Simulation summary

| Compound | System | Method | Remark | Result |
|---|---|---|---|---|
| Ge-doped Cu(110) (one substitutional dopant, site 1.2 Å below the surface) | - | rev-vdW-DF2 | this method missed its lab check on pure metals | substitution energy (Ge taken from solid Ge, Cu returned to solid Cu) -0.19 eV; segregation energy (from the like site 3.7 Å deep, negative if this site is favored) -0.25 eV |
| amorphous In-Ga-Zn oxide (In:Ga:Zn = 2:1:1) | O atom (bonded to 2 In and 2 Zn; 2.44 Å from the defect) at an O vacancy holding two H (charge 0; as two H on metals; the missing O was bonded to 1 In, 1 Ga and 2 Zn; nearest metals In at 1.9 Å, Ga at 2.0 Å, Zn at 2.1 Å, Zn at 2.2 Å and Zn at 3.6 Å) | r2SCAN meta-GGA | not checked against measurements; a learned potential made the glass; with the core hole its sign may differ | initial-state O 1s binding-energy shift (relative to its element's mean in the defect-free film) 0.38 eV; initial-state O 1s binding-energy shift (relative to the same atom without the defect) 0.29 eV |